First-principles data

ScNbW4 (F-43m) by PET-OMAD-S (machine-learned potential) → formation energy from the elements 0.0 eV per atom
orthorhombic TaRhPt (Imm2) by HSE06 hybrid DFT (remark: doubtful: it relaxed to a cell whose proportions differ from the given one's by over 8%) → formation energy from the elements -0.8 eV per atom
rhombohedral ZnHfN2 (R-3m) by DFT-LDA (remark: doubtful: it includes the strain energy of another functional's geometry) → formation energy from the elements -1.2 eV per atom
tetragonal Al2SiS (I-42d) by MS2 (remark: doubtful: it includes the strain energy of another functional's geometry) → formation energy from the elements -0.5 eV per atom
orthorhombic La2YSc (Pmmm) by rev-vdW-DF2 → formation energy from the elements 0.0 eV per atom
trigonal YSc3In2N6 (P3m1) by rev-vdW-DF2 → formation energy from the elements -1.3 eV per atom
rhombohedral In4Al3N7 (R3m) by HSE06 hybrid DFT (remark: doubtful: two programs disagree under PBEsol) → formation energy from the elements -0.5 eV per atom
YSc4AlN6 (Pmmm) by vdW-DF3-opt2 → formation energy from the elements -1.9 eV per atom